Simulation summary

Hf2Pd2GaBi (I-42d) was studied in r2SCAN, where its peak electromechanical coupling k² of the shear thickness mode equals 0.4 %, its highest e31,f under substrate clamping equals 0.25 C/m² and its maximum energy harvesting figure of merit equals 0.29 GPa. Within r2SCAN, CuScS2 (P3m1) is found to have a peak electromechanical coupling k² of the shear thickness mode of 1.9 %, a highest e31,f under substrate clamping of 0.46 C/m² and a maximum energy harvesting figure of merit of 1.2 GPa. Within r2SCAN, ZnIn2GeO6 (R3) is found to have a peak electromechanical coupling k² of the shear thickness mode of 7.8 %, a highest e31,f under substrate clamping of 0.92 C/m² and a maximum energy harvesting figure of merit of 6.5 GPa. copper vanadium selenide (P-43m) was studied in r2SCAN, where its peak electromechanical coupling k² of the shear thickness mode equals 1.1 %, its highest e31,f under substrate clamping equals 0.16 C/m² and its maximum energy harvesting figure of merit equals 0.4 GPa. Tl3Cu3Ta2S8 (C2) was studied in r2SCAN+rVV10 and r2SCAN, where its peak electromechanical coupling k² of the shear thickness mode equals 0.8 %, its highest e31,f under substrate clamping equals 0.23 C/m² and its maximum energy harvesting figure of merit equals 0.34 GPa. BaAl2GeS6 (P1) was studied in r2SCAN, where its peak electromechanical coupling k² of the shear thickness mode equals 7.8 %, its highest e31,f under substrate clamping equals 0.48 C/m² and its maximum energy harvesting figure of merit equals 1.9 GPa. Within r2SCAN, GaAl(PO4)2 (C2) is found to have a peak electromechanical coupling k² of the shear thickness mode of 4.6 %, a highest e31,f under substrate clamping of 0.31 C/m² and a maximum energy harvesting figure of merit of 2.4 GPa. Within r2SCAN, SrGeOSe2 (P2_12_12_1) is found to have a peak electromechanical coupling k² of the shear thickness mode of 2.1 %, a highest e31,f under substrate clamping of 0.19 C/m² and a maximum energy harvesting figure of merit of 0.4 GPa. Within r2SCAN, AgGa3As2Se2 (P-4m2) is found to have a peak electromechanical coupling k² of the shear thickness mode of 0.0 %, a highest e31,f under substrate clamping of 0.03 C/m² and a maximum energy harvesting figure of merit of 0 GPa. BaLa2Se4 (I-42d) was studied in r2SCAN+rVV10 and r2SCAN, where its peak electromechanical coupling k² of the shear thickness mode equals 1.9 %, its highest e31,f under substrate clamping equals 0.39 C/m² and its maximum energy harvesting figure of merit equals 0.85 GPa. B3 zinc oxide was studied in r2SCAN, where its peak electromechanical coupling k² of the shear thickness mode equals 11.8 %, its highest e31,f under substrate clamping equals 0.93 C/m² and its maximum energy harvesting figure of merit equals 10.1 GPa. Within r2SCAN+U and HSE06, Fe-1212 (Sr2YCu2FeO7) (Ima2) is found to have a peak electromechanical coupling k² of the shear thickness mode of 1.0 %, a highest e31,f under substrate clamping of 0.39 C/m² and a maximum energy harvesting figure of merit of 1.0 GPa. Within r2SCAN, BaSnSi3O9 (P-6c2) is found to have a peak electromechanical coupling k² of the shear thickness mode of 0.8 %, a highest e31,f under substrate clamping of 0.23 C/m² and a maximum energy harvesting figure of merit of 0.8 GPa. Within r2SCAN+rVV10 and r2SCAN, ordered CdSe0.5S0.5 (I-42d) is found to have a peak electromechanical coupling k² of the shear thickness mode of 3.8 %, a highest e31,f under substrate clamping of 0.31 C/m² and a maximum energy harvesting figure of merit of 1.2 GPa. CeHf7O16 (P1) was studied in r2SCAN, where its peak electromechanical coupling k² of the shear thickness mode equals 2.1 %, its highest e31,f under substrate clamping equals 1.58 C/m² and its maximum energy harvesting figure of merit equals 11.1 GPa. Mg2MnMoO6 (P1) was studied in r2SCAN+U and HSE06, where its peak electromechanical coupling k² of the shear thickness mode equals 2.4 %, its highest e31,f under substrate clamping equals 0.71 C/m² and its maximum energy harvesting figure of merit equals 3.2 GPa.